r²SCAN run on Al3Sc in Pm-3m, No. 221, Pd atom occupying a Sc lattice site (Pd_Sc) (remark: not checked against measurements) finished: solution energy of Pd relative to bulk Pd and bulk Sc = 1.32 eV